tetragonal Zn2SnGeAs4 (space group I-4), start: r²SCAN; derived from G0W0@r2SCAN; computed G0W0 bandgap mismatch relative to a target of 0.8 eV: 0.02 eV
monoclinic AgZnGaS3 (space group Cm); derived from G0W0@r2SCAN; computed G0W0 bandgap mismatch relative to a target of 0.8 eV: 1.30 eV